Computed values

TM run on WMoRh2 [Pmm2], neutral Mo vacancy, 32-atom cell, from the pure elements (remark: doubtful: it includes the strain energy of another functional's geometry) finished: defect formation energy = 3.23 eV
BLYP run on ZnNiRuSc [F4̄3m], (110) surface, 8.6 Å film finished: work function = 3.64 eV
DFT-r2SCAN run on Zn₃Mg₂S₃Te₂ [R3m], (112̄0) surface, 8.2 Å film finished: ionization energy = 5.80 eV
WC run on ZnCd₃S₂Se₂ [Amm2], (010) surface, 15.8 Å film finished: ionization energy = 4.95 eV